DFT results

We ran r2SCAN+rVV10//rev-vdW-DF2 on splitting of chemisorbed HBr into bromine and hydrogen adatoms on Mo(110) pre-covered by bromine at 3.6 atoms/nm² (1.12 nm² cell) (remark: the same calculation in rev-vdW-DF2 missed its lab check on clean surfaces' barriers; the saddle is mainly another motion than the bond's breaking) and found that its activation energy from the adsorbed reactant is 0.02 eV and its reverse activation barrier from the separately adsorbed products is 2.56 eV.
When a Si dangling bond (backed by three Si, a centre of the Pb family) near the interface of SiO2 on (110) silicon (0.9 Å into the Si from interface 1, total charge 0, reaction: Si• + HF → Si-F + H) is calculated with r2SCAN+rVV10 (remark: one path at one site in one model; the released atom ends up bonded, not free; not checked against measurements), the initial-state energy relative to the isolated neutral dangling bond and gas-phase HF is -0.22 eV, the energy of the transition state with respect to the neutral dangling bond plus free HF is 0.81 eV, the final-state energy relative to the isolated neutral dangling bond and gas-phase HF is -0.39 eV and the energy of the separated products relative to the separated reactants is 0.18 eV.
When a surface O atom (bonded to 2 Al, and to N of the adsorbate; accepting an H bond from O; 0.1 Å below the adsorbate-free surface's top heavy atom) beside reacted NH (turned into NH2 (with H from the slab, on O)) on hydroxylated α-Al2O3 (0001) facet with bridge-bonded OH at a surface concentration of 15.3/nm² (coverage 0.73 per nm²) is calculated with PBEsol ΔSCF on r2SCAN+rVV10 geometries (remark: other products may be lower), the O 1s binding energy (referenced to the vacuum level of the adsorbate-free surface, calibrated to one measured line) is 536.26 eV and the ΔBE(O 1s) vs. the substrate peak is 1.92 eV.
When a surface O atom (bonded to Si, and to Hf of the adsorbate; 0.1 Å above the adsorbate-free surface's top heavy atom) beside the adsorbed product of the step O-Hf(MeCp)2(OMe)* + H2O → O-Hf(MeCp)(OH)(OMe)* + MeCpH (earlier: Hf(MeCp)2Me(OMe) binds at O-H and loses Me as CH4) on hydroxylated α-cristobalite SiO2(101) (single silanols, 4.9 OH/nm²) (coverage 0.61 per nm²) is calculated with PBEsol ΔSCF on r2SCAN+rVV10 geometries (remark: its lab check passed, but had no case like this; the product may have lower forms), the O 1s binding energy (referenced to the vacuum level of the adsorbate-free surface, calibrated to one measured line) is 536.87 eV and the ΔBE(O 1s) vs. the substrate peak is -1.07 eV.
When a substitutional silicon impurity (SiOs) in Os in P63/mmc is calculated with optB86b-vdW on r2SCAN geometries (remark: not checked against measurements), the Si defect formation energy (reference: elemental bulk Si) is 0.59 eV.
We ran DFT (r2SCAN) on a substitutional chlorine impurity at the oxygen site (ClO) in cubic Y2O3 in Ia-3 (in its lowest form at each charge) (remark: the supercell may bias an open shell's anisotropy; not checked against measurements) and found that its minimum principal component of the elastic dipole tensor, charge state -1, Fermi level at the valence band maximum (positive for expansion) is 11.0 eV, its middle eigenvalue of the elastic dipole tensor, charge state -1, E_F at the valence band maximum (positive for lattice expansion) is 14.4 eV and its largest principal value of the elastic dipole tensor in charge state -1 with the Fermi level at the VBM (positive for lattice expansion) is 21.2 eV.
We ran DFT (r2SCAN) on an O atom (bonded to 3 In and 1 Zn; 3.46 Å from the defect) at interstitial H (charge -1; as a hydroxyl; nearest metals Ga at 2.3 Å, In at 2.4 Å, In at 2.6 Å, Zn at 2.7 Å and In at 2.7 Å) in amorphous mixed oxide of indium, gallium and zinc in the atomic proportions 4:1:1 (remark: not checked against measurements; a learned potential made the glass; metals trap two of the electrons, and in HSE06 such forms are almost never as stable as charge +1; without the cell's charged background, about 0.2 eV higher per unit of positive charge; with the core hole its sign may differ) and found that its O 1s XPS binding energy shift (initial-state approximation) referenced to the mean of all O sites in the defect-free film is 0.14 eV and its initial-state ΔBE(O 1s) vs. the same atom without the defect is 0.00 eV.
When amorphous HfO2 with one added Cu atom (charge 0, mean over cells) is calculated with DFT (r2SCAN) (remark: a learned potential made the glass; charge or spin leaves the guest in some cells; a saddle is unconfirmed; an electronic state is unsure), the Cu Bader charge, transition-state configuration of migration is 0.43 e, the transition-state total magnetic moment for migration is 1 μB, the d_NN(Cu) at the migration transition state is 1.87 angstrom and the strain energy of the amorphous host at the migration saddle point is 1.33 eV.
We ran B3LYP-D4/C-PCM with 12 explicit outer waters on aqueous [SiF(OH)3] (tetrahedral, singlet) and found that its average silicon–fluorine bond length is 1.612 angstrom, its d_avg(Si–OH) is 1.622 angstrom, its number of hydrogen bonds donated to outer-sphere water molecules is 3 and its number of hydrogen bonds accepted from outer-sphere water molecules is 3.
When a substitutional ruthenium impurity at the lithium site (RuLi) in ferroelectric LiTaO3 is calculated with DFT (r2SCAN), the closest ruthenium–oxygen distance, charge state -1 is 2.09 angstrom and the displacement of Ru from the lattice site in charge state -1 is 0.41 angstrom.
When Hacac adsorbed on Ru/Si-terminated CsCl-type RuSi(110) (Hacac: acetylacetone (enol)) is calculated with optB88-vdW//rev-vdW-DF2 (remark: the same calculation in rev-vdW-DF2 missed its lab check on binding energies), the harmonic free energy of adsorption at 10 Pa and 200 °C is 0.57 eV, the harmonic free energy of adsorption at 10 Pa and 300 °C is 0.88 eV and the harmonic free energy of adsorption at 10 Pa and 400 °C is 1.19 eV.
We ran PBEsol on r2SCAN+rVV10 geometries on a (110) superlattice of perovskite SrTiO3 and CaHfO3 (1 and 1 cation planes in turn, stress-free, space group Ccc2, pseudocubic axes a ≤ b) (remark: not checked against measurements) and found that its site-averaged aa component of the Sr Born effective charge tensor is 2.47 e, its site-averaged b-axis Born effective charge of strontium is 2.47 e, its mean Sr Born charge Z* parallel to the c axis is 2.60 e, its site-averaged aa component of the Ca Born effective charge tensor is 2.50 e, its site-averaged b-axis Born effective charge of calcium is 2.50 e and its mean Ca Born charge Z* parallel to the c axis is 2.55 e.
When the reaction Pt(CH3)2(Cp)* → Pt(CH3)(Cp)* + CH3* on Si-terminated PtSi(011) (axes b < a < c) is calculated with optB88-vdW//rev-vdW-DF2 (remark: the same calculation in rev-vdW-DF2 missed its lab check; the barrier may be far too high, as the path may not begin at the reactant's lowest pose), the activation energy from the adsorbed reactant is 0.77 eV.
When polar o-phase (Pca21) ZrO2 containing uncompensated O vacancies at a site concentration of 3.12% ((001) film at 0% biaxial strain, Zr32O62 cell) is calculated with r2SCAN+rVV10, the average effective coordination number of Zr is 6.5, the mean Zr bond length is 2.144 angstrom, the average effective coordination number of O is 3.4 and the mean O bond length is 2.143 angstrom.
When a free pair of neutral manganese and gold atoms (lowest electronic state found) is calculated with scalar-relativistic r2SCAN, the HOMO energy at 2.2 Å is -4.61 eV.
We ran DFT (r2SCAN) on the boron-carbon pair (BSi–CN) in β-Si3N4 in P63/m (charge +1, C1 symmetry, local vibrational mode: the 3rd highest of 3, in a phonon gap) (remark: its lab check passed, but had no case like this) and found that its ω_harm is 806 cm-1, its harmonic wavenumber ν̃ with the defect's carbon-12 atom replaced by carbon-13 is 788 cm-1 and its ν̃_harm (¹⁴N → ¹⁵N at an N 1.56 Å from the defect C) is 801 cm-1.